At the TASK on r2SCAN geometries level, Fd-3m Ge_(1−x)Si_x with x = 1.85% (8.1×10²⁰ substitutional Si atoms per cm³) (neutral dopants in a periodic supercell, undoped r2SCAN lattice parameters, without SOC, CBM taken at L) (remark: not checked against measurements) shows a host-band free-carrier density normalised to the dopant density of 0.00.

According to r2SCAN+rVV10, one Xe atom in a-BN with sp² hybridization (at rest in the lowest-energy site of one cell, centered 2.71 Å from the nearest atom of the pristine glass, shortest contact Xe–N 3.07 Å) (remark: the glass is a bond-switching model) has a net Bader charge of the xenon atom of 0.04 e, a maximum displacement magnitude among the glass matrix atoms of 0.37 angstrom and a glass strain energy of 0.28 eV.

According to RPBE//rev-vdW-DF2, H atom adsorbed on the Ru(101̄5) surface (remark: the same calculation in rev-vdW-DF2 missed its lab check) has an energy of formation from H₂(g) of -0.53 eV.

At the ωB97M-V//ωB97X-D3(BJ) level, the fragmentation pathway [ZrF₂(OH)]⁺ → ZrF(OH) + [F]⁺ (gas phase) (remark: not checked against measurements; a ground state's spin is unsure) shows a dissociation energy (T = 0 K) of 17.10 eV.

At the r2SCAN + SOC + Boltzmann transport with a constant mean free path level, Heusler MgNi₂In (at the r2SCAN equilibrium geometry) (remark: the same calculation in r2SCAN missed its lab check; the mean Hall coefficient's sign depends on the scattering that is assumed) shows a 295 K ordinary Hall coeff. (low field, − for electrons, + for holes) of 0.083 ×10⁻¹⁰ m³/C.

At the rev-vdW-DF2 level, HF adsorbed on the Mo(321) surface shows a minimum adsorbate–surface F–Mo distance of 2.39 angstrom and a d_F–H of the adsorbed species of 0.99 angstrom.

At the LDA on PBEsol geometries level, randomly placed interstitial O atoms in ZrSi₂ (Cmcm) (11.8 defects per 100 lattice sites) shows a g(EF), electronic density of states per atom at the Fermi level of 0.27 states/(eV atom).

At the r2SCAN+rVV10 level, rock salt Al0.75Sc0.25N with Gd on 16.7% of the cation sites (stress-free, one quasi-random Al28Sc12Gd8N48 cell) shows an effective coordination number of nitrogen of 5.2 and an average bond length of N of 2.125 angstrom.

At the DD-PBE0 on HSE06 geometries level, As_Si–Zn_Si in Si (charge 0, spin 1/2, about Cs symmetry, nucleus: Si with 4 Si at 2.35 to 2.36 Å, 3.81 Å from the atom with the most spin, mean of 2 alike, the higher in isotropic coupling's size of 2 such) shows a spin density integrated over the atom's Voronoi cell of 0.017 electrons.

According to ωB97X-D3(BJ), gaseous Rh(cod)⁻ (singlet, anion of: (1,5-cyclooctadiene)rhodium) (remark: a ground state's spin is unsure) has a net atomic charge of rhodium in the Hirshfeld scheme of 0.01 e and a Hirshfeld charge on the 1,5-cyclooctadiene ligand of -1.01 e.

According to r2SCAN+rVV10, polar orthorhombic HfO₂ (space group Pca2_1) with 3.12% of the cations replaced by Gd and 1.56% of the anions replaced by F (zero external stress, one special quasi-random Hf₃₁GdO₆₃F cell, domain-wall-free switching with interchange of the spacer and polar layers) (remark: not checked against measurements) has an energy of the switched state relative to the initial state, with the dopant sites unchanged of 15.5 meV per formula unit and a spontaneous polarization Ps (half the switched charge along c) of 52.7 μC/cm2.

At the r2SCAN ΔSCF level, F on O's site next to Zn on Al's site in α-Al2O3 (R-3c) (charge 0, atom: Zn with 5 O at 1.89 to 2.22 Å and 1 F at 2.36 Å, part of the defect) (remark: such values missed their lab check, which had only other elements) shows a Zn 2p binding energy minus that of zinc substituting for aluminum in charge state -1 of 0.75 eV, a Zn 2p BE shift due to initial-state effects, relative to the Zn-on-Al defect at q = -1 of 0.80 eV and a Zn 2p XPS shift due to final-state effects (referenced to zinc substituting for aluminum in the -1 charge state) of -0.05 eV.